orthorhombic Cu$_{2}$SnS$_{2}$Se (space group Cmc2$_{1}$) was studied in PBEsol, where its bulk modulus equals 73 GPa.

Within PBEsol, tetragonal barium silver copper oxide (Ba$_{2}$AgCuO$_{4}$) (space group P4/mmm) is found to have a bulk modulus of 104 GPa.

monoclinic Mg$_{3}$CdHgSeTe$_{4}$ (space group Cm) was studied in MACE-MPA-0+D3(BJ) (machine-learned potential), where its bulk modulus equals 40 GPa.

Within PET-OMAD-S (machine-learned potential), rhombohedral Zr-V-Al compound Zr$_{2}$V$_{3}$Al (space group R-3m) is found to have a bulk modulus of 125 GPa.

monoclinic Ga$_{3}$NPSb (space group Cm) was studied in MACE-MPA-0 (machine-learned potential), where its bulk modulus equals 59 GPa.

Within r2SCAN, monoclinic Sc$_{4}$AsTe$_{2}$Se$_{2}$ (space group C2/m) is found to have a bulk modulus of 58 GPa.

Within SevenNet-0 (machine-learned potential), orthorhombic Mg-Pt-Al compound Mg$_{5}$Pt$_{6}$Al (space group Immm) is found to have a bulk modulus of 129 GPa.

monoclinic Sr-La-Ag-Zn compound SrLa$_{3}$Ag$_{2}$Zn$_{2}$ (space group Cm) was studied in PET-MAD-S 1.6 (machine-learned potential), where its bulk modulus equals 38 GPa.

Within PET-OMat-S (machine-learned potential), monoclinic La$_{4}$FeRuRh$_{2}$Ge$_{8}$ (space group Cm) is found to have a bulk modulus of 90 GPa.

Within MACE-MPA-0 (machine-learned potential), rhombohedral Sc-Fe compound ScFe$_{3}$ (space group R-3m) is found to have a bulk modulus of 120 GPa.

Within HSE06, LN-type zinc metastannate is found to have a bulk modulus of 196 GPa.

MnFeB3 (space group Cmcm) was studied in PBEsol, where its bulk modulus equals 290 GPa.

Mg2CuAl (space group P63/mmc) was studied in PBEsol, where its bulk modulus equals 67 GPa.

Within MACE-MPA-0 (machine-learned potential), monoclinic calcium ruthenium oxide (Ca$_{2}$Ru$_{3}$O$_{8}$) (space group C2/m) is found to have a bulk modulus of 116 GPa.

Ba2PbSrO4 (space group Cmmm) was studied in r2SCAN, where its bulk modulus equals 84 GPa.

cubic Nb-Ir-Pb compound NbIrPb (space group F-43m) was studied in SevenNet-0 (machine-learned potential), where its bulk modulus equals 141 GPa.

SrPdTe (space group P-6m2) was studied in PET-MAD-S 1.6 (machine-learned potential), where its bulk modulus equals 60 GPa.

monoclinic Sc$_{12}$SbAsSe$_{10}$ (space group C2/m) was studied in PET-OMat-S (machine-learned potential), where its bulk modulus equals 76 GPa.

tetragonal BaSr$_{3}$Sb$_{2}$O (space group I4mm) was studied in HSE06, where its bulk modulus equals 39 GPa.

Within PBEsol, monoclinic yttrium iridium rhodium oxide (Y$_{5}$IrRhO$_{12}$) (space group C2) is found to have a bulk modulus of 161 GPa.

Within PBEsol, monoclinic Hf$_{4}$NO (space group P2$_{1}$/c) is found to have a bulk modulus of 189 GPa.

Within PBEsol, orthorhombic KAlSTe (space group I2$_{1}$2$_{1}$2$_{1}$) is found to have a bulk modulus of 25 GPa.

orthorhombic Co$_{4}$Hf$_{2}$SiGe$_{3}$ (space group Amm2) was studied in SevenNet-l3i5 (machine-learned potential), where its bulk modulus equals 165 GPa.

Within PET-MAD-S 1.6 (machine-learned potential), orthorhombic Sr$_{3}$Pd$_{6}$Sn$_{3}$As$_{2}$P (space group Fmm2) is found to have a bulk modulus of 75 GPa.

Within PBEsol, trigonal titanium tin oxide (Ti$_{2}$SnO$_{6}$) (space group P-31m) is found to have a bulk modulus of 210 GPa.

Hf5MoRu4 (space group P4/mmm) was studied in PBEsol, where its bulk modulus equals 204 GPa.

Within PET-OMat-S+D3(BJ) (machine-learned potential), monoclinic Au$_{4}$ZnCdSi$_{2}$Se$_{8}$ (space group Pm) is found to have a bulk modulus of 38 GPa.

Within PBEsol, cubic La-Sc-Al compound LaScAl$_{4}$ (space group F-43m) is found to have a bulk modulus of 78 GPa.

orthorhombic Ca$_{2}$CdAsBi (space group Cmc2$_{1}$) was studied in PBEsol, where its bulk modulus equals 40 GPa.

Within PBEsol, rhombohedral Al$_{5}$P$_{2}$AsSb$_{2}$ (space group R3m) is found to have a bulk modulus of 67 GPa.

Within PBEsol, rhombohedral Sc-Ir-Ni compound Sc$_{2}$IrNi$_{3}$ (space group R-3m) is found to have a bulk modulus of 180 GPa.

monoclinic lithium aluminum gallium sulfide (Li$_{3}$AlGa$_{2}$S$_{6}$) (space group Cm) was studied in PBEsol, where its bulk modulus equals 63 GPa.